DFT results

| compound | symmetry | case | experiment | method | calculated widest gap near the Fermi level [eV] | calculated gap between filled and empty levels [eV] |
|---|---|---|---|---|---|---|
| Mo3 Se4 | #148 | nitrogen-on-selenium substitution (3-fold site), 1 in 16 | undoped Mo3 Se4 (Chevrel phase, R-3): band gap 0 eV (a metal, no gap) | r2SCAN+D3(BJ)-ATM | 0.731 | 0.000 |